Calculated properties

crystal  symmetry  method  remark  formation enthalpy [eV/atom]
GaNi₄Sc  Cmmm, no. 65  MACE-MPA-0 (machine-learned potential)  -  -0.44
ScGeSe₃  Cmc2₁, no. 36  HSE06  doubtful: it includes the strain energy of another functional's geometry  -1.01
ZnCd₅STe₅  P3m1, no. 156  PET-OMat-S (machine-learned potential)  -  -0.47
Sc₃LaO₆  R3, no. 146  r²SCAN+D3(BJ)-ATM  -  -3.83
ordered Sr₀.₅Ca₀.₅N₂  C2, no. 5  HSE06  -  -0.32
Y2ScRh3Ni3In3  Imm2  PBEsol  -  -0.54
CsKLiSb  R3m  SCAN+rVV10  -  -0.50
H-phase AlTi₂C  -  HSE06  doubtful: it includes the strain energy of another functional's geometry  -0.85
NaKAsH  P3m1, no. 156  RPA@r²SCAN  -  -0.42
AlNb₂ZrC₂  P6₃/mmc, no. 194  BEEF-vdW  -  -0.69
Ag₂SrS₂  I4/mmm, no. 139  HSE06  -  -0.89
RhSrSi  P4/nmm, no. 129  PBEsol  -  -0.81
NiTiSi  C2/m, no. 12  r2SCAN  -  -0.73
Sc2C  R-3m  LDA  -  -0.49
FeNaO₃  R3̄, no. 148  HSE06  -  -1.21
Ga4N3As  Pmm2  PBEsol  -  -0.30
Al₃PtY₃Si₂  P6̄2m, no. 189  HSE06  -  -1.00
AlGaCuAu  Cmme, no. 67  r2SCAN  -  -0.11
ordered In₀.₂₅Ga₀.₅Al₀.₂₅Sb  R3m, no. 160  GAM  -  0.00
AlGa3P2AsSb  Pmm2  r2SCAN  -  -0.44
AlAu₂AsS₄  P1, no. 1  r2SCAN  doubtful: it relaxed to a cell whose proportions differ from the given one's by over 8%  -0.38
TiHfSi  P4/nmm, no. 129  HSE06  -  -0.79
SnRh₂Cr  I4/mmm, no. 139  r2SCAN  -  -0.41
ordered GaP₀.₅Sb₀.₅  R3m, no. 160  r²SCAN+SOC  -  -0.29
GaAlAs2  P2/m  r2SCAN  -  -0.31
Ba2SrZnS4  Cmmm  r²SCAN+rVV10  doubtful: it includes the strain energy of another functional's geometry  -1.82
Te₄SbAs₃I₄  Cm, no. 8  rVV10  -  -0.32
SnAuLi  P6₃/mmc, no. 194  OFR2  -  -0.42
RuTi₂  I4/mmm, no. 139  r2SCAN  -  -0.57
Cu3Si2  R-3m  TM  doubtful: it includes the strain energy of another functional's geometry  -0.02
ScTaO4  C2/m  optB86b-vdW  doubtful: it includes the strain energy of another functional's geometry  -3.38
Zn₃CdMg₂Se₆  P3m1, no. 156  MACE-MPA-0 (machine-learned potential)  -  -0.69